1. Ru(0001)-(1×1)-H with H in all fcc hollows, reacted ZrCp(NMe2)3 (turned into C11H24N3Zr (with H from the slab, with no bond to the surface)), surface coverage 0.99 nm⁻²: r2SCAN on r2SCAN+rVV10 geometries (remark: other products may be lower) work function with the adsorbate 2.54 eV
2. pristine Mo(110), adsorbed product of the step Cu(acac)2 → Cu(acac)* + acac*, surface coverage 0.89 nm⁻²: r2SCAN on r2SCAN+rVV10 geometries (remark: the product may have lower forms) work function with the adsorbate 3.22 eV